Simulation summary

compound, symmetry, system, method, remark, result
(012)-oriented twin boundary within monoclinic HfO2, -, -, r2SCAN meta-GGA, not checked against measurements; a lower structure may exist; the cut leaves faces that lie above the crystal's plain ones; may depend on the cell's size; the boundary is a wide layer, work of separation 2.56 J/m²
reaction IrH(CO)4(g) + 9/4 O2(g) → Ir(s) + 4 CO2(g) + 1/2 H2O(g), -, -, CCSD(T) with measured sublimation enthalpies, -, reaction enthalpy at 298 K -11.26 eV
am-InGaZnO4, -, "O atom (neighbours Ga at 1.88 Å (which has 5 O), Zn at 1.93 Å (5 O), In at 2.13 Å (6 O)), defect-free quenched configuration #7, spectral broadening 1 eV, measured ZnO peak used as the energy calibration standard", r2SCAN with a full core hole, not checked against measurements; a learned potential made the glass, peak cross-section of the O K-edge absorption (1st of 4 peaks) 0.91 Mb; peak cross-section of the O K-edge absorption (2nd of 4 peaks) 0.67 Mb; peak cross-section of the O K-edge absorption (3rd of 4 peaks) 0.71 Mb; peak cross-section of the O K-edge absorption (4th of 4 peaks) 0.42 Mb
conversion of adsorbed CH2CHCHC and adsorbed oxygen into adsorbed CHCHCHC and adsorbed OH on Ru(10-11), -, -, RPBE//rev-vdW-DF2, "a lower path, on which other bonds change too, may exist", activation barrier from the separately adsorbed reactants 1.61 eV
aqueous half-reaction [MnCl(H2O)5]²⁺ + e⁻ ⇌ [MnCl(H2O)5]⁺, -, -, ωB97M-V/C-PCM//B3LYP-D4 with no outer waters and a literature proton hydration energy, the same calculation in ωB97M-V/SMD missed its lab check, standard reduction potential vs SHE 2.57 V
α-cristobalite SiO2(101) with single silanols (one OH per surface Si) at 4.9 per nm², -, "reaction O-SiPh(OMe)2* + H2O → O-SiPh(OH)(OMe)* + MeOH (co-reactant's ligand exchange; following O-H* + SiPh(OMe)3 → O-SiPh(OMe)2* + MeOH; the grafted Si is bonded to one O of the surface), surface supercell of 1.63 nm²", r2SCAN+rVV10, -, "Si-O distance at the transition state (a bond that the reaction forms) 1.79 Å; H-O distance at the transition state (a bond that the reaction forms, shorter of two) 1.26 Å; H-O distance at the transition state (a bond that the reaction forms, longer of two) 1.39 Å; O-H distance at the transition state (a bond that the reaction breaks, shorter of two) 1.07 Å; O-H distance at the transition state (a bond that the reaction breaks, longer of two) 1.16 Å; Si-O distance at the transition state (a bond that the reaction breaks) 1.93 Å"
amorphous In-Ga-Zn oxide (In:Ga:Zn = 1:1:4), -, "Ga atom (bonded to 4 O at 1.81 to 1.87 Å), defect-free, quenched sample 1", HSE06 on r2SCAN geometries, "such values missed their lab check; a learned potential made the glass; the sign means little, as η is near 1", quadrupole coupling C_Q of ⁷¹Ga 13.4 MHz
a-InGaZnO (In:Ga:Zn = 5:1:3), -, "O atom (bonded to 4 In at 2.09 to 2.26 Å), melt-quench model no. 1, without defects", r2SCAN meta-GGA, such values missed their lab check; a learned potential made the glass, quadrupole coupling C_Q of ¹⁷O -2.17 MHz; field-gradient asymmetry η 0.51
the reaction cyclo[CCCHCHCH]* → CHCHCHCC* on Ni-terminated δ-Ni2Si(100) (axes b < a < c), -, -, harmonic transition-state theory on RPBE//rev-vdW-DF2, -, log10 of the forward rate constant in s⁻¹ (200 °C) -0.7; log10 of the forward rate constant in s⁻¹ (300 °C) 1.7; log10 of the forward rate constant in s⁻¹ (400 °C) 3.4; log10 of the backward rate constant in s⁻¹ (300 °C) 9.1
bare W(110), -, "reaction Mo(NtBu)2(NMe2)2 → Mo(NtBu)2(NMe2)* + NMe2* (Mo(NtBu)2(NMe2)2 = bis(tert-butylimido)bis(dimethylamido)molybdenum), 1.48 nm² cell", rev-vdW-DF2//r2SCAN+rVV10, not checked against measurements, reaction energy (from the separated reactants to the adsorbed products) -5.34 eV
gas-phase reaction Zn(SMe)2 → Zn(SMe) + SMe, -, -, a collision-limit estimate on r2SCAN-D4//PBE0-D3(BJ), not checked against measurements, log10 of an upper bound on the high-pressure rate constant in s⁻¹ (200 °C) -15.6; log10 of an upper bound on the high-pressure rate constant in s⁻¹ (300 °C) -9.6; log10 of an upper bound on the high-pressure rate constant in s⁻¹ (400 °C) -5.4
RuAl (ruthenium aluminide), No. 221, "isolated [110] wire in vacuum, 0.49 nm in diameter,, 6-atom Al3Ru3 repeat unit", RPBE on rescaled r2SCAN geometries, "partly reconstructed from the ideal cut; functionals differ widely on its moments; its moments gain little, and may vanish with more k-points; another spin state competes", density of states at the Fermi level 1.11 states/(eV atom)
the reactant complex of the gas-phase insertion InCl3 + SiCl2 → In(SiCl3)Cl2, -, singlet, r2SCAN-D4//ωB97X-D3(BJ), not checked against measurements, enthalpy at 298 K relative to the separated reactants -80.0 kJ/mol
gaseous Ga(SiH3)3⁻, -, "doublet, anion of: tris(silyl)gallium", ωB97X-D3(BJ), -, Hirshfeld charge on the Ga atom -0.10 e; Hirshfeld charge on each silyl ligand -0.30 e; Hirshfeld spin population on the Ga atom 0.62; Hirshfeld spin population on each silyl ligand 0.13
a-Si3N4 with 4.3 NH2/nm² and 4.3 NH/nm², -, "reaction [C2H3O2]* + Hf(NEtMe)4 → NEtMe* + [C2H3O2]Hf(NEtMe)3 (Hf(NEtMe)4 = tetrakis(ethylmethylamido)hafnium) at a full inhibitor layer of acetic acid (bound by AcOH + NH2* → C2H3O2* + NH3; 4.3 per nm²), less one molecule per cell,, supercell area of 1.16 nm²", ωB97M-V//r2SCAN+rVV10, "not checked against measurements; from a constrained structure, not a true saddle; its edge-sharing tetrahedra may be unusually reactive; one patch of a glass that a learned potential made; the slab has a lower form", transition-state energy (relative to the separated reactants) 0.67 eV
"Si28B6P4O75 glass (a borophosphosilicate with Si, B and P in the atomic proportions 14:3:2)", -, "reaction B-O + HF → B-F + H-O of one molecule with one B-O bond, one site chosen for a low-lying TS, bond length 1.37 Å, attacked B neighbors: 3 O, leaving O neighbors: 1 B + 1 Si, B–O–Si angle: 127°", r2SCAN on r2SCAN+rVV10 geometries, not checked against measurements; the glass is a bond-switching model, energy of the molecule beside the bond before it reacts (relative to the free gas and the empty glass) -0.33 eV